{"formula": "TaNb₂Si₂", "sg": "P4/mbm, #127", "xc": "PET-OMAD-S (machine-learned potential)", "atomic volume [Å3/atom]": 15.5}